Simulation summary

Mo2Ru3Ni (P-6m2, hexagonal), (11-20) surface, 5.4 Å film by r2SCAN -> N(E) within ~0.2 eV of EF 1.071 states/eV per atom, degree of spin polarisation around EF -13.22 %, maximum atom-resolved spin moment 0.851 μ_B
La4BiAsSe2 (P2/m, monoclinic), Bi(i)[0] defect, 32-atom cell, from the pure elements by r2SCAN -> E_f 3.08 eV